Calculated properties

According to PET-OMAD-S (machine-learned potential), Sn6Te3Se2 [C2/m] has an elastic Debye temperature of 143.4 K.